Calculated properties

With r2SCAN+rVV10, we obtain for Rb2AgBiF6 [Fm-3m] a magnetic moment of 0.00 Bohr magnetons per atom.
With r2SCAN+rVV10, we obtain for CaNa2Tl [P4mm, tetragonal] a magnetic moment of 0.00 Bohr magnetons per atom.